Simulation summary

We ran r²SCAN on Hf1 Mg1 N2 [I4_1/amd] and found that its lattice parameter a is 4.406 Å, its length of lattice vector c is 9.118 Å, its theoretical density is 8.662 g cm⁻³ and its mean distance to the closest neighbouring atom is 2.189 Å.
We ran PET-OMat-S (machine-learned potential) on Bi1 Cd1 P1 Si1 [I2_12_12_1] (-1.2% axial strain in the [010] direction) and found that its lowest optical phonon frequency at Γ (imaginary shown as negative) is 30.01 cm-1.
When Cu1 Ni1 Ru1 Ta1 [Pmmm] ((001) plane strained biaxially by -2.4%) is calculated with r²SCAN, the lowest optical phonon frequency at Γ (imaginary shown as negative) is 137.6 cm-1.
We ran r²SCAN on Heusler TiCo2Al ((001) plane strained biaxially by +1.2%) and found that its theoretical density is 6.468 g cm⁻³, its mean distance to the closest neighbouring atom is 2.524 Å, its min. Co–1NN distance is 2.524 Å, its maximum first-shell bond length around cobalt is 2.524 Å and its ε_⊥ (normal to the (001) plane) is -0.913 %.
When YAlGe [P-6m2] is calculated with HISS, the theoretical energy band gap is 0.00 eV.
We ran PBEsol on Hf1 N2 Zn1 [P3m1] (P = 15 GPa) and found that its theoretical energy band gap is 2.27 eV.
We ran r²SCAN on La4NiGa3 [Pmm2] (remark: without LO-TO splitting) and found that its top zone-centre optical mode is 200 cm-1.
We ran PET-OMat-S (machine-learned potential) on hafnium zirconate (HfZrO4) [I-4m2] (P = 7.5 GPa) and found that its orientation-averaged phonon thermal conductivity at 300 K is 10.21 W m-1 K-1, its lattice thermal conductivity perpendicular to the c axis at 300 K is 12.83 W m-1 K-1, its c-axis phonon thermal conductivity κ_ph at T = 300 K is 4.980 W m-1 K-1 and its mean phonon thermal conductivity κ_ph at 300 K, excluding phonon-isotope scattering is 10.26 W m-1 K-1.
We ran HSE06+D3(BJ) on Br2 Cl1 I1 [C2/m] (remark: doubtful: it relaxed to a cell whose proportions differ from the given one's by over 8%) and found that its ΔH_f is -0.32 eV atom⁻¹.
When Lu4 O9 Sr3 [R3] is calculated with TASK, the directional harmonic mean hole mass ⟨1/m_h*⟩⁻¹ is 1.403 m_e.
When Ba2 La4 O7 S1 [R3m] is calculated with PBEsol+D3 (remark: doubtful: it includes the strain energy of another functional's geometry), the ΔH_f is -3.14 eV atom⁻¹.
When Nb1 Ru1 Si1 [I4mm] is calculated with PET-OMat-S (machine-learned potential), the VRH shear modulus G is 80.08 GPa, the polycrystalline Young's modulus (Hill) is 212.5 GPa, the C11 is 359.2 GPa, the C12 is 128.5 GPa, the C13 is 137.9 GPa and the C33 is 313.9 GPa.
We ran r²SCAN on SrYCuS3 [Cmcm] and found that its mean atomic volume is 21.8 Å^3/atom.
When tetragonal yttrium disilicide is calculated with r²SCAN, the lattice parameter a is 3.977 Å, the length of lattice vector c is 14.55 Å, the theoretical density is 4.187 g cm⁻³, the mean distance to the closest neighbouring atom is 2.582 Å, the min. Y–1NN distance is 3.057 Å and the maximum first-shell bond length around yttrium is 3.148 Å. As measured, it has a = 4.04, c = 13.42 Å (alpha-ThSi2 type) and a density of 4.39 g/cm³ (tetragonal, theoretical density).
We ran LDA on C1 Ir1 V2 [R3m] (+0.5% axial strain in the [11-20] direction) and found that its theoretical energy band gap is 0.00 eV.
We ran PET-OMat-S (machine-learned potential) on Hg3 Se2 Sn2 Te3 [R3m] and found that its ΔH_f is -0.15 eV atom⁻¹.